With r2SCAN ΔSCF on r2SCAN+rVV10 geometries, we obtain for a surface Al atom (bonded to F and 4 O, and to O of the adsorbate; 1.7 Å below the adsorbate-free surface's top heavy atom) beside intact adsorbed iPrOH on amorphous Al₂O₃ with 7.2 F atoms/nm² (coverage 0.90 per nm²) (remark: its lab check passed, but had no case like this; one small patch, and a learned potential made the glass; the surface is metastable, as it has a lower form; its calibration, in a metal, may not carry over) a core-level Al 2p3/2 binding energy (from the vacuum level of the adsorbate-free surface, calibrated to one measured line) of 81.84 eV.